DFT results

Compound, Space group, System, Functional, Mean distance to the nearest neighbour [Å], Distance between the film's outermost nuclei [Å], Shortest distance between two atoms [Å]
(11-20)-oriented hexagonal InMg2N surface, P63/mmc, thickness t = 4.8 Å, DFT (r2SCAN), 2.285, 3.325, 1.972
(10-10)-oriented rhombohedral Cu4Mg3Zr surface, R-3m, thickness t = 6.4 Å, DFT (r2SCAN), 2.612, 5.270, 2.463